DFT results

formula & case & functional & remark & result \\
\hline
reaction IrH(PF3)4(g) + SiCl4(g) + 3/2 H2(g) → IrSi(s) + 4 PF3(g) + 4 HCl(g) & - & RPBE//rev-vdW-DF2 & this method missed its lab check, putting depositions too far uphill & reaction energy without zero-point or thermal corrections 3.14 eV; Gibbs free energy of reaction at 200 °C and 1 bar partial pressure of each gas -0.55 eV; Gibbs free energy of reaction at 300 °C and 1 bar partial pressure of each gas -1.26 eV; Gibbs free energy of reaction at 400 °C and 1 bar partial pressure of each gas -1.96 eV \\
Mo/TaN/Mo trilayer of bcc Mo(110) and approximately 20 Å of TaN quenched from the melt & small samples, N = 3, lowest-energy one taken, film stack named from the bottom layer upward, close-packed directions parallel & LAK + Landauer transport & the same calculation in r2SCAN missed its lab check on sharp joins of pure metals; a learned potential made the glass & resistance-area product 9.06 fΩ m²; mean electron reflection probability 91.0 %; Landauer–Büttiker conductance per unit area 0.1004 ×10¹⁵ S/m² \\
one Ni dopant at a first-layer Mo lattice site of the Mo(110) slab & - & BEEF-vdW on rescaled rev-vdW-DF2 geometries & the same calculation in rev-vdW-DF2 missed its lab check on pure metals & ΔE_subst with ferromagnetic Ni(s) as source and Mo(s) as sink -0.09 eV; segregation energy E_seg with respect to the same type of site at a depth of 4.4 Å (negative if this site is favoured) -0.92 eV \\
amorphous Ta₂O₅ surface with an OH density of 4.7 nm⁻² & reaction [C2H5O]* + Ru(tmm)(CO)3 → [C2H5O]Ru(tmm)(CO)2* + CO (Ru(tmm)(CO)3 = tricarbonyl(trimethylenemethane)ruthenium) at a full inhibitor layer of ethanol (bound by EtOH + OH* → C2H5O* + H2O; 4.7 per nm²), less one molecule per cell,, 10 Pa gas pressure, 1.27 nm² cell & transition-state theory on optB88-vdW//r²SCAN+rVV10 & not checked against measurements; an unconfirmed saddle; one patch of a glass that a learned potential made; the slab has a lower form; with estimated vibrations & log10 of the first-order rate constant for reaction of the adsorbed species, in s⁻¹, at 250 °C -4.4 \\